{"compound": "SrRh2B2", "space_group": "Fddd, No. 70", "method": "DFT-r2SCAN", "energy of formation [eV/atom]": -0.65}
{"compound": "CdInIO6", "space_group": "P321, No. 150", "system": "(10-10) facet", "method": "r2SCAN+rVV10", "semilocal ionisation energy [eV]": 8.62, "semilocal electron affinity [eV]": 6.75}
{"compound": "GaAs grown in a hydrogen ambient (10^−1 bar, 750 °C, anion share 0.6) with Zn at a doping level of 10^19.5 cm⁻³ and given a post-growth anneal at 400 °C", "method": "r2SCAN", "log10 of the holes per cm³": 19.50, "supersaturation [eV]": -0.530}
{"compound": "Rb2SiCl6", "space_group": "Fm-3m, No. 225", "method": "r2SCAN+rVV10", "volume [Å³/atom]": 25.6}
{"compound": "Ba–O complex in 10-nm-thick Ga20In16N36", "method": "HSE06 with charge correction, with the valence edge from PBE+U shifted to HSE06", "level above the valence edge [eV]": 0.6620}
{"compound": "Pt5Au", "space_group": "P4/mmm, No. 123", "method": "r2SCAN+rVV10", "energy of formation [eV/atom]": 0.03}
{"compound": "CsNb2S4", "space_group": "Pmm2", "method": "DFT-r2SCAN", "computed band gap [eV]": 0.00}
{"compound": "Zn3(AsO4)2", "space_group": "P-3, No. 147", "method": "DFT-r2SCAN", "net moment [μB/atom]": 0.00}
{"compound": "ErPt2Si2", "space_group": "I4/mmm, No. 139", "system": "(100) facet", "method": "DFT-r2SCAN", "work function [eV]": 4.42}
{"compound": "Pd13Tl3", "space_group": "Im-3m, No. 229", "system": "H(i)", "method": "DFT-r2SCAN", "binding energy of one added H atom [eV]": 0.24, "volume that one added H atom takes up [Å³]": 4.0, "change of the cell's net moment with one H atom added [μB]": 0.00}
{"compound": "lithium-doped SnS containing 10 mol% SnSe, with a dopant concentration of 10^19.42 cm⁻³, after growth in 10^−1.5 bar of hydrogen at 200 °C and anion share 1 followed by annealing at 200 °C", "method": "HSE (33% exact exchange) defect energies in mass action", "remark": "hydrogen from H2 or its compound with the anion, whichever gives it the lower chemical potential; in holes, at the solubility limit", "log10 of the doping limit per cm³": 18.63}
{"compound": "GaSbO4", "space_group": "Cmmm, No. 65", "method": "r2SCAN+rVV10", "volume [Å³/atom]": 10.7}
{"compound": "BaHg2CdS4", "space_group": "I222, No. 23", "method": "r2SCAN+rVV10", "density [g/cm³]": 6.16, "cohesive energy [eV/atom]": 3.12}
{"compound": "Si: silicon with 1 B added and 4 Si removed, in charge state −2, structure 2a864a", "method": "DFT-r2SCAN", "energy from the start [eV]": -0.77}
{"compound": "ScGaS3", "space_group": "P-3m1", "method": "r2SCAN+D4", "density [g/cm³]": 3.22, "energy above competing phases [meV/atom]": 38}
{"compound": "Ac2RhSiAs", "space_group": "P4/nmm", "system": "(001) surface", "method": "DFT-r2SCAN", "surface energy [J/m2]": 0.48}
{"compound": "Sr2Pt2In", "space_group": "C2/c, No. 15", "system": "(11-1) facet", "method": "DFT-r2SCAN", "work function [eV]": 2.96}
{"compound": "ErVO4", "space_group": "I4_1/amd, No. 141", "method": "DFT-r2SCAN", "energy of formation [eV/atom]": -3.32}
{"compound": "CsY2CuS4", "space_group": "Cmcm", "method": "DFT-r2SCAN", "energy of formation [eV/atom]": -1.91}
{"compound": "Pt/Ir(111) at +2% strain, 110 °C", "method": "PBE", "d-band centre [eV]": -2.58, "lowest exchange energy with the second layer [eV]": 0.51, "M-CO stretch of atop CO [cm⁻¹]": 489, "desorption temperature [K]": 413, "CO coverage [ML]": 0.68}
{"compound": "SnGeO3", "space_group": "R-3", "method": "DFT-HSE06", "computed band gap [eV]": 3.03}
{"compound": "tetragonal BaCoS2", "method": "r2SCAN+rVV10", "density [g/cm³]": 4.89, "cohesive energy [eV/atom]": 4.76}
{"compound": "YAu", "space_group": "Cmcm, No. 63", "system": "(130) facet", "method": "r2SCAN+rVV10", "work function [eV]": 3.38}
{"compound": "TiC on 2.1 nm HfO2 and 0.5 nm SiO2, oxygen plane with 3 vacant, contact plane with 4 vacant, second plane with 3 N and 1 O", "method": "Tsu-Esaki tunnelling with the PBEsol/HSE06 barrier and PBEsol band mass", "log10 of the gate leakage [A/cm²]": -1.92}
{"compound": "Pt/Re/Ru(0001) at 25 °C and 100 Pa", "method": "PBE", "lowest exchange energy with the second layer [eV]": 1.09, "barrier of O + H [eV]": 0.64, "barrier of OH + H [eV]": 0.43, "log10 of the cleaning time in seconds": -0.62}
{"compound": "Li4MoO5", "space_group": "P-1, No. 2", "method": "DFT-r2SCAN", "net moment [μB/atom]": 0.00}
{"compound": "AcH3", "space_group": "Fm-3m, No. 225", "method": "r2SCAN+rVV10", "energy of formation [eV/atom]": -0.70}
{"compound": "Th2H(NH2)N2", "space_group": "Cm", "method": "r2SCAN+rVV10", "density [g/cm³]": 8.49, "cohesive energy [eV/atom]": 5.38}
{"compound": "Pt2InSn", "space_group": "Pmmn, No. 59", "method": "DFT-r2SCAN", "net moment [μB/atom]": 0.00}
{"compound": "LiAlO2", "space_group": "P6_3mc, No. 186", "lab value": "LiAlO2 (phase not stated): density 2.615 g/cm³", "method": "DFT-r2SCAN", "density [g/cm³]": 3.38, "cohesive energy [eV/atom]": 5.64}
{"compound": "GaAs–AlAs alloy (25% AlAs) doped with Cd to 10^18.55 cm⁻³ and grown at 400 °C at anion share 0.5", "method": "r2SCAN", "log10 of the holes per cm³": 18.27, "supersaturation [eV]": 0.128}
{"compound": "In3Te4", "space_group": "R-3m, No. 166", "method": "r2SCAN+rVV10", "barrier to sliding [meV/Å²]": 1.88}